Calculated properties

At the DSH level, K at the Cs position (K_Cs) in Cs2PdI2Cl4 in I4/mmm (1/8 substitution) shows a theoretical maximum gap around the Fermi energy of 1.828 eV and a theoretical occupied-unoccupied gap of 1.828 eV. As measured, undoped AlP (zincblende, F-43m) has a band gap of 2.45 eV (298 K, indirect). At the WC level, molybdenum incorporated on the aluminum sublattice in zinc-blende AlP in F$\bar{4}$3m (sublattice concentration 1/27) (remark: doubtful: the moment doesn't fit the electron count, so bands are partly filled on this k-mesh) shows a theoretical maximum gap around the Fermi energy of 0.496 eV and a theoretical occupied-unoccupied gap of 0.000 eV.